r²SCAN+rVV10//rev-vdW-DF2 gives Mo(cyclo-CCHCHCHCHCH)* → Mo* + cyclo-CCHCHCHCHCH* on Mo(110) (remark: this method puts whole depositions too far uphill) a reaction energy (each species adsorbed separately) of 0.54 eV.
r²SCAN-D4//PBE0-D3(BJ) gives the gas-phase reaction BiI3 → BiI2 + I (remark: not checked against measurements) a bond dissociation enthalpy at 298 K of 183.4 kJ/mol.
transition-state theory on r²SCAN+rVV10 gives the reaction H2(g) + F* → H* + HF(g) (exchange with a surface group; the two bonds swap partners) at a surface Si atom on F-covered Si(111) (1.15 nm² cell) (remark: not checked against measurements) a log10 of the rate of crossing the barrier in s⁻¹ (from the gas at 1 Torr, per free site, 400 °C) of -11.8, a log10 of the rate of crossing the barrier in s⁻¹ (from the gas at 1 Torr, per free site, 600 °C) of -8.1, a log10 of the rate of crossing the barrier in s⁻¹ (from the gas at 1 Torr, per free site, 800 °C) of -5.8 and a log10 of the rate of crossing the barrier in s⁻¹ (from the gas at 1 Torr, per free site, 1000 °C) of -4.1.
HSE06 gives lanthanum-doped tetragonal Hf0.5Zr0.5O2 (space group P42/nmc) with La on 18.8% of its cation sites and compensating vacancies on 4.69% of its O sites (0 GPa, Hf13Zr13La6O61 quasirandom supercell, single configuration) (remark: not checked against measurements; the tetragonal cell is distorted, and is tetragonal only on average; nearer to cubic than to tetragonal) a shortest edge of the pseudocubic cell of 5.199 Å, a middle edge of the pseudocubic cell of 5.204 Å and a longest edge of the pseudocubic cell of 5.204 Å.
HSE06-D3(BJ)//r²SCAN+rVV10 predicts that the reaction [C4H7O2]* + Mo(CO)6 → [C4H7O2]Mo(CO)5* + CO at a full inhibitor layer of butanoic acid (bound by nPrCOOH + OH* → C4H7O2* + H2O; 4.5 per nm²), less one molecule per cell, on amorphous Al2O3 surface with an OH density of 7.2 nm⁻² (surface cell area 1.11 nm²) (remark: not checked against measurements; an unconfirmed saddle; one patch of a glass that a learned potential made; the reference layer relaxed to a lower form; the slab has a lower form) has a transition-state energy (relative to the separated reactants) of 0.87 eV and an activation barrier (from the adsorbed state) of 1.75 eV.
PBE0-D3(BJ)//ωB97X-D3(BJ) predicts that the gas-phase dissociative electron attachment e⁻ + BOF2 → BOF⁻ + F (remark: not checked against measurements) has a thermochemical threshold energy at 0 K of 3.19 eV.
HSE06 on r²SCAN geometries gives an O atom (bonded to 2 In, 1 Ga and 1 Zn at 1.94 to 2.36 Å) in a-InGaZnO4 model prepared by cooling at 270 K/ps (pristine, quenched model 5) (remark: such values missed their lab check; a learned potential made the glass) a quadrupole coupling C_Q of ¹⁷O of 1.59 MHz.
r²SCAN+rVV10 gives iron-doped tetragonal HfO2 (space group P42/nmc) with Fe on 6.25% of its cation sites and compensating vacancies on 1.56% of its O sites (0 GPa, Hf30Fe2O63 quasirandom supercell, single configuration) (remark: the tetragonal cell is distorted, and is tetragonal only on average) a mean Born effective charge of Fe of 3.41 e, a mean Born effective charge of Hf of 5.21 e and a mean Born effective charge of O of -2.59 e.
scalar-relativistic ωB97M-V predicts that an isolated Nb⁰–Lu⁰ atom pair (lowest electronic state found, relative to the separated-atom limit) (remark: not checked against measurements) has an interaction energy (0.8 Å apart) of 579.1 eV, an interaction energy (0.9 Å apart) of 348.5 eV, an interaction energy (1 Å apart) of 211.3 eV, an interaction energy (1.1 Å apart) of 130.2 eV, an interaction energy (1.2 Å apart) of 81.52 eV and an interaction energy (1.3 Å apart) of 51.41 eV.
r2SCAN gives an O atom (bonded to 1 In, 1 Ga and 2 Zn; 3.47 Å from the defect) at interstitial H (charge -1; as a hydroxyl; nearest metals Zn at 2.5 Å, Zn at 2.6 Å, In at 2.7 Å, Ga at 3.0 Å and Zn at 3.0 Å) in amorphous In-Ga-Zn oxide (In:Ga:Zn = 1:3:6) (remark: not checked against measurements; a learned potential made the glass; it may ionize in a larger cell; metals trap two of the electrons, and in HSE06 such forms are almost never as stable as charge +1; includes a lasting rearrangement of the glass; without the cell's charged background, about 0.2 eV higher per unit of positive charge; with the core hole its sign may differ) an initial-state O 1s binding-energy shift (relative to its element's mean in the defect-free film) of 0.05 eV and an initial-state O 1s binding-energy shift (relative to the same atom without the defect) of -0.25 eV.
ωB97M-V//ωB97X-D3(BJ) predicts that the gas-phase dissociation CNMe → CN + CH3 (parent molecule: methyl isocyanide) (remark: not checked against measurements; unsure, as CCSD(T) disagrees) has a bond dissociation energy at 0 K of 4.56 eV.
PBE0-D3(BJ)//ωB97X-D3(BJ) gives the reactant complex (RC) for the ligand-exchange reaction In(CH3)3 + SiH3N(CH3)2 → In(N(CH3)2)(CH3)2 + SiH3CH3 in the gas phase (spin singlet) (remark: not checked against measurements) an enthalpy at 298 K relative to the separated reactants of -55.6 kJ/mol.